DFT results

At the PET-OMat-S (machine-learned potential) level, Ni2PdIr3Fe2 [Pmm2] (remark: not the ground state) shows an atomic volume of 13.1 Å^3/atom. At the PBEsol level, WMoO4 [Pc] (constrained to the HfWO4 lattice) shows an electronic density of states near the Fermi level (within about 0.4 eV) of 0.695 states/eV per atom. At the PBE level, Cd2SSe [R-3m] (under biaxial strain of +0.8% in the (0001) plane) shows a lattice constant a of 4.006 Å, a c-axis length of 19.37 Å, a density of 6.213 g/cm³, an avg. NN distance r_NN of 2.803 Å, a shortest Se–neighbor distance in the first coordination shell of 2.857 Å and a distance from Se to its farthest first-shell neighbor of 2.857 Å. According to PBE, titanium orthosilicate [Pmn2_1] has a calculated band-gap energy of 1.64 eV. According to WC, Sc3In2N5 [R-3m] has a calculated lowest direct bandgap of 1.799 eV. At the revTPSS level, GeBiSbS4 [R3m] (remark: doubtful: the gap is so narrow that the bands may be inverted) shows an electron effective mass m* of 1.10 m_0. At the PBE+rVV10L level, Al2B4N3As3 [P3m1] shows an electronic density of states near the Fermi level (within about 0.4 eV) of 0.285 states/eV per atom. At the PBEsol level, Y2In2AlN5 [R-3m] shows an electron effective mass m* of 0.38 m_0.